Computed values

PBEsol predicts that trigonal Cd5 Hg1 Se4 Te2 (P3m1, No. 156) has a G_VRH of 13.78 GPa, a Hill Young's modulus EH of 37.68 GPa, an elastic tensor component C11 of 66.36 GPa, an elastic tensor component C12 of 40.60 GPa, an elastic tensor component C13 of 33.42 GPa and an elastic tensor component C33 of 76.66 GPa.

PET-OMAD-S+D3(BJ) (machine-learned potential) gives hexagonal Al1 Ga1 Te2 (P6̄m2, No. 187) a G_VRH of 17.95 GPa, a Hill Young's modulus EH of 46.13 GPa, an elastic tensor component C11 of 76.81 GPa, an elastic tensor component C12 of 24.59 GPa, an elastic tensor component C13 of 16.78 GPa and an elastic tensor component C33 of 56.61 GPa.

PET-OMAD-S (machine-learned potential) predicts that tetragonal Ge1 Hg1 Na2 Se4 (I4̄2m, No. 121) has a G_VRH of 11.03 GPa, a Hill Young's modulus EH of 29.30 GPa, an elastic tensor component C11 of 37.74 GPa, an elastic tensor component C12 of 25.98 GPa, an elastic tensor component C13 of 13.76 GPa and an elastic tensor component C33 of 78.80 GPa.

PBEsol gives Mg2BiSbO6 (R-3) a G_VRH of 69.11 GPa, a Hill Young's modulus EH of 175.8 GPa, an elastic tensor component C11 of 246.0 GPa, an elastic tensor component C12 of 81.73 GPa and an elastic tensor component C13 of 75.61 GPa.